GeSi$_{4}$C$_{5}$ in I$\bar{4}$, -2% uniaxial strain along [110] / GFN1-xTB (tight binding) / reciprocal of the direction-averaged inverse hole effective mass 0.731 mₑ / E$_{strain}$ 4.243 meV/atom / uniaxial stress (tension positive) -5.900 GPa
KAgVF$_{6}$ in F$\bar{4}$3m, on the lattice of KNaVF6 / PBE / DOS near E$_{F}$ (about ±0.2 eV) 0.847 states/eV per atom / degree of spin polarisation around E$_{F}$ 100 % / maximum atom-resolved spin moment 1.058 Bohr magnetons
VPtSi in F$\bar{4}$3m / HSEsol / net spin moment 0.3 μ_B/atom
yttrium oxide (Y$_{2}$O$_{3}$) in P$\bar{4}$2$_{1}$c, +0.8% biaxial strain in the (110) plane / HSE06@PBE / computed electronic band gap 4.9 eV; vs experimental value: unstrained Y2O3 (cubic, Ia-3): band gap = 5.6 eV